Compound; Case; Functional; Remark; Through-thickness strain in the middle of the film relative to bulk strained to the same in-plane lattice [%]; Mean cation–anion relative polar displacement along the plane normal in the bulk [Å]
shorted MIM capacitor with a wurtzite GaN(0001) layer and SrMoO3(001) electrodes (MoO2 termination); 8 cation planes thick, cubic perovskite SrMoO3 strained to fit the film, abrupt single-domain model; r²SCAN+rVV10; not checked against measurements; -0.3; 0.64